Hf-Zr-Zn-Al compound HfZr₂Zn₃Al₆ in C2/m / r²SCAN / mean interatomic distance between hafnium and its 12 nearest neighbouring atoms 2.858 Å / mean interatomic distance between zirconium and its 12 nearest neighbouring atoms 2.865 Å
Mg6Hf2ZrIn3 in C2/m / r²SCAN / mean interatomic distance between hafnium and its 12 nearest neighbouring atoms 3.103 Å / mean interatomic distance between zirconium and its 12 nearest neighbouring atoms 3.108 Å
Mg-Hf-Zr compound Mg₃Hf₄Zr₂ in P-1 / PBEsol / mean interatomic distance between hafnium and its 12 nearest neighbouring atoms 3.139 Å
HfTaRh2 in P-1 / PBEsol / mean interatomic distance between hafnium and its 12 nearest neighbouring atoms 2.949 Å